The point defect $\mathrm{Au_{i}}$ in Bi$_{3}$SbTe$_{6}$ (No. 166) (an ordered alloy) was studied in HSE06, where its d$_{NN}$(Au–Bi) at q = -1 equals 2.70 angstrom.